PBEsol on HSE06 geometries predicts that the calcium–lithium complex (Ca_Ga–Li_Ga) in wurtzite gallium mononitride (charge state -2, total spin 1/2, point group approx. Cs) has a total spin population on the Ca atoms of 0.04 electrons, a total spin population on the Ga atoms of 0.00 electrons, a total spin population on the Li atoms of 0.00 electrons and a total spin population on the N atoms of 0.95 electrons.